## TiTaC2 (R-3m), (11-20) surface, 7.7 Å film
DFT-PBEsol results
work function: 3.99 eV